We ran LDA on Sr2TeI2 in R-3m and found that its formation energy from the elements is -2.0 eV per atom.

When monoclinic Hg3Pt2Se2Te3 in C2/m is calculated with LDA (remark: doubtful: it includes the strain energy of another functional's geometry), the formation energy from the elements is -0.1 eV per atom.